When Al2SeS (space group No. 160) is calculated with PBE+D3(BJ), the unit cell dimension a is 3.638 angstrom, the cell parameter along the c axis is 23.95 angstrom, the ρ_calc is 2.994 g/cm³, the ⟨dNN⟩ is 2.384 angstrom and the average spacing between neighboring layers is 7.983 angstrom. We ran DFT-PBEsol on Fe2Co3Ga (space group No. 123) and found that its average DOS within approximately ±0.4 eV of the Fermi level is 0.561 states/eV per atom, its spin polarization near EF is -32.22 % and its max. atomic spin moment ms is 2.823 μ_B. When β-disodium disulfide (11-20) (11.2 Å thin film) is calculated with DFT-r2SCAN, the ionization potential is 4.3 eV. When ScAlN2 (10-10) (space group No. 166) (4.4 Å thin film) is calculated with DFT-PBE (remark: doubtful: it includes the strain energy of another functional's geometry), the E_surf is 2.8 J m⁻².